At the PET-OMat-S (machine-learned potential) level, tetragonal Sc2S (P4/nmm, No. 129) (biaxial ε∥ = -0.75%, (100) plane) (remark: without LO-TO splitting) shows a top zone-centre optical mode of 355 cm⁻¹.